First-principles data

| formula | symmetry | method | remark | magnetic moment per atom [Bohr magnetons per atom] |
|---|---|---|---|---|
| monoclinic Mn1 Ni3 O5 | C2/m | r2SCAN+U | - | 0.00 |
| Li4TlI5 | I4/m | r2SCAN+rVV10 | - | 0.00 |
| tetragonal Al6 Ta1 Ti1 | P4/mmm | DFT (PBE) | - | 0.00 |
| CsSO3F | Ima2 | HSE06 hybrid DFT | - | 0.00 |
| orthorhombic Br4 Fr4 I1 Tl1 | Cmcm | r2SCAN+rVV10 | - | 0.00 |
| tetragonal Ba1 Cd1 H4 | I4<sub>1</sub>/a | r2SCAN meta-GGA | - | 0.00 |
| orthorhombic Mg1 O4 Se1 | Cmcm | HSE06 hybrid DFT | - | 0.00 |
| K2NaGaP2 | Ibam | r2SCAN meta-GGA | - | 0.00 |
| hexagonal Cd1 K1 Sb1 | P-6m2 | HSEsol | - | 0.00 |
| hexagonal Nb1 Si1 Tc1 | P-62m | r2SCAN meta-GGA | - | 0.00 |
| triclinic K6 Mn2 Mo5 O20 | P1 | r2SCAN+U | - | 0.00 |
| LiMn4O8 | P2/m | r2SCAN+U | - | 1.00 |
| orthorhombic Ce1 O6 Sc2 Y1 | Pmn2<sub>1</sub> | r2SCAN+U | the magnetic order is undecided | 0.00 |
| trigonal Ba1 Be1 Mg1 P2 | P3m1 | r2SCAN meta-GGA | - | 0.00 |
| cubic Cl1 Li1 | F-43m | r2SCAN0 | - | 0.00 |
| EuHgSn | P63mc | r2SCAN meta-GGA | - | 2.34 |
| hexagonal C1 Pb3 Zr5 | P6<sub>3</sub>/mcm | DFT (PBE) | - | 0.00 |
| hexagonal La1 Rh3 Zn2 | P6/mmm | r2SCAN meta-GGA | - | 0.00 |
| triclinic B2 Bi1 Lu1 O6 | P-1 | DFT (PBEsol) | - | 0.00 |
| trigonal Ba3 Co1 Na1 O8 V1 | P3m1 | r2SCAN meta-GGA | - | 0.00 |
| Lu4MgCo2Cd2 | P2/m | r2SCAN meta-GGA | - | 0.17 |
| monoclinic F6 Sc1 Tl3 | C2/c | r2SCAN meta-GGA | - | 0.00 |
| orthorhombic Ga1 Ir2 Lu1 | Cmcm | r2SCAN meta-GGA | - | 0.00 |
| orthorhombic B1 Ni1 | Pnma | DFT (PBE) | - | 0.00 |